At the PBE level, SrCoSi2 [I4/mmm] (at 4 GPa) shows a density of states N(E) averaged over approximately E_F ± 0.2 eV of 0.438 states/eV per atom.
According to PBEsol, In2GaAl2P5 [Cm, no. 8] (+2.25% biaxial strain parallel to (100)) (remark: doubtful) has a CBM effective mass of 0.43 m_0.